Simulation summary

Ti substituting for Hf in HfTaV2Ge2 (space group P4mm) (1 in 4) was studied in optPBE-vdW, where its substitution energy E$_{sub}$ equals 0.13 eV. As substituting for Sb in Au3Sb2 (space group R-3m) (1 in 14) was studied in r2SCAN+SOC (remark: doubtful: it includes the strain energy of another functional's geometry), where its substitution energy E$_{sub}$ equals 0.39 eV. Within DFT-HSE06, Sb substituting for Se in Rb2Cd2OSe2 (space group C2/m) (1 in 8) (remark: doubtful: it includes the strain energy of another functional's geometry) is found to have a substitution energy E$_{sub}$ of 2.74 eV. An Ag-for-Bi substitution (Ag$_{Bi}$) in skippenite (Bi$_{2}$Se$_{2}$Te) (site fraction 1/14) was studied in DFT (LDA) (remark: doubtful: it includes the strain energy of another functional's geometry), where its substitution energy E$_{sub}$ equals 1.33 eV. A Hf-for-Y substitution (Hf$_{Y}$) in CsTe$_{3}$YZn (space group Cmcm, orthorhombic) (site fraction 1/6) was studied in r2SCAN+D3(BJ) (remark: doubtful: it includes the strain energy of another functional's geometry), where its substitution energy E$_{sub}$ equals 2.88 eV. Within LAK, a Cr-for-Ni substitution (Cr$_{Ni}$) (4-fold site) in trinickel tetrasulfide (space group I4$_{1}$/amd, tetragonal) (site fraction 1/12) (remark: doubtful: it includes the strain energy of another functional's geometry) is found to have a substitution energy E$_{sub}$ of 0.54 eV. Within DFT-PBEsol, a Se-for-Te substitution (Se$_{Te}$) (4-fold site) in Rh$_{3}$Te$_{8}$ (space group R$\bar{3}$, rhombohedral) (site fraction 1/24) is found to have a substitution energy E$_{sub}$ of 0.17 eV. A Ru-for-Os substitution (Ru$_{Os}$) in α-osmium tetraphosphide (space group P2$_{1}$/c, monoclinic) (site fraction 1/6) was studied in DFT-r2SCAN, where its substitution energy E$_{sub}$ equals -0.32 eV. A B-for-O substitution (B$_{O}$) in hexagonal zirconium(II) oxide (site fraction 1/18) was studied in DFT-r2SCAN, where its substitution energy E$_{sub}$ equals 5.92 eV. Within OFR2, an O-for-N substitution (O$_{N}$) (site 4 of 6) in Al$_{3}$Ga$_{2}$N$_{6}$Sc (space group P3m1, trigonal) (site fraction 1/18) (remark: doubtful: it includes the strain energy of another functional's geometry) is found to have a substitution energy E$_{sub}$ of -0.48 eV. Ru substituting for Ti in ZrTiSe4 (space group P2/m) (1 in 4) was studied in DFT-HSE06 (remark: doubtful: it includes the strain energy of another functional's geometry), where its substitution energy E$_{sub}$ equals 3.40 eV. Ba substituting for Cs in CsCaAt3 (space group P63/mmc) (1 in 6) was studied in SCAN+rVV10 (remark: doubtful: it includes the strain energy of another functional's geometry), where its substitution energy E$_{sub}$ equals 1.65 eV. Within DFT (LDA), Ni substituting for W in 2H-WSe2 (space group P63/mmc) (1 in 18) (remark: doubtful: it includes the strain energy of another functional's geometry) is found to have a substitution energy E$_{sub}$ of 3.82 eV. Al substituting for Zn in Ir2Zn2Ga (space group P4/mbm) (1 in 12) was studied in r2SCAN+SOC (remark: doubtful: it includes the strain energy of another functional's geometry), where its substitution energy E$_{sub}$ equals -0.75 eV. Within DFT-r2SCAN, a Cd-for-Cu substitution (Cd$_{Cu}$) in AsCaCu (space group P31m, trigonal) (site fraction 1/9) is found to have a substitution energy E$_{sub}$ of 0.68 eV. Within optB88-vdW, a Te-for-S substitution (Te$_{S}$) (next to 3 Ga) in AlGa$_{7}$S$_{2}$Se$_{6}$ (space group P3m1, trigonal) (site fraction 1/6) (remark: doubtful: it includes the strain energy of another functional's geometry) is found to have a substitution energy E$_{sub}$ of 0.97 eV.